Q: What does r²SCAN ΔSCF give for F on O's site next to a vacancy of Ge in α-quartz GeO2 in P3121 (charge -3, atom: Ge with 1 F at 1.72 Å and 3 O at 1.74 to 1.75 Å, 1.7 Å from the defect) (remark: such values missed their lab check)?
A: The core-hole screening component of the germanium 2p XPS chemical shift vs. the defect-free crystal is 0.17 eV.